DFT results

r2SCAN+rVV10 gives NpCl2F5 [P-1] an electron density-of-states effective mass of 33 m0, an effective density of states for electrons at T = 300 K of 4.7e+21 cm^-3, a splitting between the lowest CB and the next like-spin CB of 0.12 eV, an effective mass of a hole (m*h) of 0.94 m0, a hole density-of-states effective mass of 3.2 m0 and an effective valence band density of states (300 K) of 1.5e+20 cm^-3. r2SCAN+rVV10 gives C22H30O6S2 [P-1, #2] an electron density-of-states effective mass of 8.5 m0, an effective density of states for electrons at T = 300 K of 6.2e+20 cm^-3, an energy separation between the two lowest conduction bands of 1.39 eV, an effective mass of a hole (m*h) of 6.4 m0, a hole density-of-states effective mass of 7.4 m0 and an effective valence band density of states (300 K) of 5e+20 cm^-3. r2SCAN+U predicts that KCeBr3 [C2/m] has an electron density-of-states effective mass of 5.3 m0, an effective density of states for electrons at T = 300 K of 3.1e+20 cm^-3, a splitting between the lowest CB and the next like-spin CB of 0.00 eV, an energy offset to the CBM of the other spin channel of 0.03 eV, an effective mass of a hole (m*h) of 5.9 m0 and a hole density-of-states effective mass of 3.5 m0. When ZnSe (zincblende, F-43m) is measured, the hole mass is 0.6 m_e (300 K). r²SCAN predicts that zinc selenide (ZnSe) [P42/mnm, #136] has an electron density-of-states effective mass of 0.14 m0, an effective density of states for electrons at T = 300 K of 1.3e+18 cm^-3, an energy separation between the two lowest conduction bands of 1.19 eV, an effective mass of a hole (m*h) of 1.1 m0, a hole density-of-states effective mass of 2.0 m0 and an effective valence band density of states (300 K) of 7e+19 cm^-3. r²SCAN predicts that tin vanadium sulfide (SnV4S8) [F-43m, #216] has an electron density-of-states effective mass of 1.2 m0, an effective density of states for electrons at T = 300 K of 3.1e+19 cm^-3, a splitting between the lowest CB and the next like-spin CB of 0.37 eV, an effective mass of a hole (m*h) of 5.6 m0, a hole density-of-states effective mass of 9.7 m0 and an effective valence band density of states (300 K) of 7.6e+20 cm^-3. r2SCAN+U predicts that Mg14MnVO16 [Pmmm] has an electron density-of-states effective mass of 0.37 m0, an effective density of states for electrons at T = 300 K of 5.6e+18 cm^-3, a splitting between the lowest CB and the next like-spin CB of 1.16 eV, a hole density-of-states effective mass of 20 m0, an effective valence band density of states (300 K) of 2.3e+21 cm^-3 and a spacing between the uppermost valence band and the next one of like spin of 0.03 eV. r²SCAN gives CaSiF6·2H2O [P21/c] an electron density-of-states effective mass of 0.58 m0, an effective density of states for electrons at T = 300 K of 1.1e+19 cm^-3, an energy separation between the two lowest conduction bands of 1.14 eV, an effective mass of a hole (m*h) of 46 m0, a hole density-of-states effective mass of 25 m0 and an effective valence band density of states (300 K) of 3.1e+21 cm^-3. r²SCAN gives Cd4Al6O12Te [I-43m] an electron density-of-states effective mass of 0.35 m0, an effective density of states for electrons at T = 300 K of 5.2e+18 cm^-3, an energy separation between the two lowest conduction bands of 2.35 eV, an effective mass of a hole (m*h) of 12 m0, a hole density-of-states effective mass of 27 m0 and an effective valence band density of states (300 K) of 3.5e+21 cm^-3. r²SCAN gives Hf2Pt2AlBi intermetallic [I-42d, #122] an electron density-of-states effective mass of 0.70 m0, an effective density of states for electrons at T = 300 K of 1.5e+19 cm^-3, an energy separation between the two lowest conduction bands of 0.47 eV, an effective mass of a hole (m*h) of 0.98 m0, a hole density-of-states effective mass of 3.3 m0 and an effective valence band density of states (300 K) of 1.5e+20 cm^-3. r2SCAN+rVV10 gives Sr2MgAs2 [Cmc21] an electron density-of-states effective mass of 0.49 m0, an effective density of states for electrons at T = 300 K of 8.6e+18 cm^-3, an energy separation between the two lowest conduction bands of 0.55 eV, an effective mass of a hole (m*h) of 0.98 m0, a hole density-of-states effective mass of 0.99 m0 and an effective valence band density of states (300 K) of 2.5e+19 cm^-3. r²SCAN gives Rb3CaPb2F9 [P-3m1] an electron density-of-states effective mass of 3.1 m0, an effective density of states for electrons at T = 300 K of 1.4e+20 cm^-3, an energy separation between the two lowest conduction bands of 0.08 eV, an effective mass of a hole (m*h) of 1.1 m0, a hole density-of-states effective mass of 1.0 m0 and an effective valence band density of states (300 K) of 2.6e+19 cm^-3. r²SCAN predicts that YSc5N6 [C2/m] has an electron density-of-states effective mass of 0.63 m0, an effective density of states for electrons at T = 300 K of 1.3e+19 cm^-3, an energy separation between the two lowest conduction bands of 1.62 eV, an effective mass of a hole (m*h) of 0.46 m0, a hole density-of-states effective mass of 0.93 m0 and an effective valence band density of states (300 K) of 2.2e+19 cm^-3. In experiments on ZnS (phase not stated), the hole mass is 0.57 m_e (average weighted mass). r²SCAN gives ZnS [P3m1] an electron density-of-states effective mass of 0.20 m0, an effective density of states for electrons at T = 300 K of 2.2e+18 cm^-3, an energy separation between the two lowest conduction bands of 0.01 eV, an effective mass of a hole (m*h) of 1.2 m0, a hole density-of-states effective mass of 1.9 m0 and an effective valence band density of states (300 K) of 6.4e+19 cm^-3. r2SCAN+rVV10 gives Fr4HgBi2 [R-3m] an electron density-of-states effective mass of 0.21 m0, an effective density of states for electrons at T = 300 K of 2.3e+18 cm^-3, an energy separation between the two lowest conduction bands of 1.30 eV, an effective mass of a hole (m*h) of 1.0 m0, a hole density-of-states effective mass of 2.2 m0 and an effective valence band density of states (300 K) of 8.2e+19 cm^-3. r²SCAN predicts that Sr2YTaO6 [I4/m] has an electron density-of-states effective mass of 2.9 m0, an effective density of states for electrons at T = 300 K of 1.3e+20 cm^-3, an energy separation between the two lowest conduction bands of 0.00 eV, an effective mass of a hole (m*h) of 3.4 m0, a hole density-of-states effective mass of 19 m0 and an effective valence band density of states (300 K) of 2.1e+21 cm^-3. r²SCAN gives thallium metaborate (TlBO2) [P41, #76] an electron density-of-states effective mass of 1.1 m0, an effective density of states for electrons at T = 300 K of 3e+19 cm^-3, an energy separation between the two lowest conduction bands of 0.04 eV, an effective mass of a hole (m*h) of 2.8 m0, a hole density-of-states effective mass of 5.1 m0 and an effective valence band density of states (300 K) of 2.9e+20 cm^-3. r2SCAN+rVV10 predicts that sodium lanthanum selenide (NaLaSe2) [R-3m, #166] has an electron density-of-states effective mass of 1.5 m0, an effective density of states for electrons at T = 300 K of 4.4e+19 cm^-3, an energy separation between the two lowest conduction bands of 1.06 eV, an effective mass of a hole (m*h) of 1.4 m0, a hole density-of-states effective mass of 4.1 m0 and an effective valence band density of states (300 K) of 2.1e+20 cm^-3. r2SCAN+rVV10 gives KGaGeSe3 [Cmcm] an electron density-of-states effective mass of 0.55 m0, an effective density of states for electrons at T = 300 K of 1e+19 cm^-3, an energy separation between the two lowest conduction bands of 0.08 eV, an effective mass of a hole (m*h) of 0.33 m0, a hole density-of-states effective mass of 0.61 m0 and an effective valence band density of states (300 K) of 1.2e+19 cm^-3. r2SCAN+rVV10 gives sodium lead neptunium chloride (Na2PbNpCl8) [P2/m, #10] an electron density-of-states effective mass of 18 m0, an effective density of states for electrons at T = 300 K of 1.9e+21 cm^-3, a splitting between the lowest CB and the next like-spin CB of 0.00 eV, an energy offset to the CBM of the other spin channel of 0.73 eV, an effective mass of a hole (m*h) of 0.95 m0 and a hole density-of-states effective mass of 3.7 m0. r2SCAN+U gives strontium chromium fluoride (SrCrF6) [R-3, #148] an electron density-of-states effective mass of 4.7 m0, an effective density of states for electrons at T = 300 K of 2.5e+20 cm^-3, a splitting between the lowest CB and the next like-spin CB of 2.87 eV, an energy offset to the CBM of the other spin channel of 1.53 eV, an effective mass of a hole (m*h) of 12 m0 and a hole density-of-states effective mass of 12 m0. r²SCAN gives strontium gallium aluminum oxide (SrGa3Al9O19) [P63/mmc, #194] an electron density-of-states effective mass of 0.48 m0, an effective density of states for electrons at T = 300 K of 8.4e+18 cm^-3, an energy separation between the two lowest conduction bands of 0.01 eV, an effective mass of a hole (m*h) of 3.1 m0, a hole density-of-states effective mass of 3.7 m0 and an effective valence band density of states (300 K) of 1.8e+20 cm^-3. r2SCAN+rVV10 predicts that SrB2Cl8 [C2/c, #15] has an electron density-of-states effective mass of 3.9 m0, an effective density of states for electrons at T = 300 K of 1.9e+20 cm^-3, an energy separation between the two lowest conduction bands of 0.00 eV, an effective mass of a hole (m*h) of 20 m0, a hole density-of-states effective mass of 18 m0 and an effective valence band density of states (300 K) of 2e+21 cm^-3. r²SCAN gives lanthanum rhodium oxide (LaRh2O6) [P-31m, #162] an electron density-of-states effective mass of 8.8 m0, an effective density of states for electrons at T = 300 K of 6.5e+20 cm^-3, a splitting between the lowest CB and the next like-spin CB of 0.11 eV, an effective mass of a hole (m*h) of 1.9 m0, a hole density-of-states effective mass of 6.1 m0 and an effective valence band density of states (300 K) of 3.8e+20 cm^-3. r²SCAN predicts that Cs3HoNb2O8 [P-3m1] has an electron density-of-states effective mass of 1.8 m0, an effective density of states for electrons at T = 300 K of 5.9e+19 cm^-3, an energy separation between the two lowest conduction bands of 0.00 eV, an effective mass of a hole (m*h) of 4.4 m0, a hole density-of-states effective mass of 12 m0 and an effective valence band density of states (300 K) of 1e+21 cm^-3. r2SCAN+rVV10 gives silver lead uranium sulfide (AgPbUS4) [Imma, #74] an electron density-of-states effective mass of 7.4 m0, an effective density of states for electrons at T = 300 K of 5e+20 cm^-3, a splitting between the lowest CB and the next like-spin CB of 0.00 eV, an effective mass of a hole (m*h) of 0.97 m0, a hole density-of-states effective mass of 1.0 m0 and an effective valence band density of states (300 K) of 2.6e+19 cm^-3. r²SCAN predicts that Hf2Sm2O5S2 [I4/mmm, #139] has an electron density-of-states effective mass of 0.98 m0, an effective density of states for electrons at T = 300 K of 2.4e+19 cm^-3, an energy separation between the two lowest conduction bands of 0.33 eV, an effective mass of a hole (m*h) of 0.73 m0, a hole density-of-states effective mass of 2.5 m0 and an effective valence band density of states (300 K) of 9.9e+19 cm^-3. r²SCAN gives silver magnesium gallium fluoride (AgMgGaF6) [P-31c, #163] an electron density-of-states effective mass of 0.54 m0, an effective density of states for electrons at T = 300 K of 1e+19 cm^-3, an energy separation between the two lowest conduction bands of 1.37 eV, an effective mass of a hole (m*h) of 6.1 m0, a hole density-of-states effective mass of 20 m0 and an effective valence band density of states (300 K) of 2.3e+21 cm^-3. r²SCAN predicts that Cs2LiPdF6 [C2/m] has an electron density-of-states effective mass of 13 m0, an effective density of states for electrons at T = 300 K of 1.2e+21 cm^-3, a splitting between the lowest CB and the next like-spin CB of 4.50 eV, an energy offset to the CBM of the other spin channel of 0.52 eV, an effective mass of a hole (m*h) of 36 m0 and a hole density-of-states effective mass of 13 m0. r²SCAN predicts that lithium niobium oxide (Li7Nb8O24) [P1, #1] has an electron density-of-states effective mass of 7.1 m0, an effective density of states for electrons at T = 300 K of 4.8e+20 cm^-3, a splitting between the lowest CB and the next like-spin CB of 2.58 eV, an energy offset to the CBM of the other spin channel of 2.62 eV, an effective mass of a hole (m*h) of 7.6 m0 and a hole density-of-states effective mass of 5.7 m0. r2SCAN+rVV10 gives ordered Na0.5Li0.5SnBr3 [R3, #146] an electron density-of-states effective mass of 4.6 m0, an effective density of states for electrons at T = 300 K of 2.5e+20 cm^-3, an energy separation between the two lowest conduction bands of 0.00 eV, an effective mass of a hole (m*h) of 1.1 m0, a hole density-of-states effective mass of 1.1 m0 and an effective valence band density of states (300 K) of 2.9e+19 cm^-3. r2SCAN+rVV10 gives cesium thallium tungsten sulfide (CsTlWS4) [P21/m, #11] an electron density-of-states effective mass of 1.8 m0, an effective density of states for electrons at T = 300 K of 6.2e+19 cm^-3, an energy separation between the two lowest conduction bands of 0.12 eV, an effective mass of a hole (m*h) of 1.4 m0, a hole density-of-states effective mass of 3.0 m0 and an effective valence band density of states (300 K) of 1.3e+20 cm^-3. r2SCAN+U predicts that FeMg2SbO6 [P21/m, #11] has an electron density-of-states effective mass of 28 m0, an effective density of states for electrons at T = 300 K of 3.6e+21 cm^-3, a splitting between the lowest CB and the next like-spin CB of 0.00 eV, an effective mass of a hole (m*h) of 6.9 m0, a hole density-of-states effective mass of 12 m0 and an effective valence band density of states (300 K) of 1e+21 cm^-3.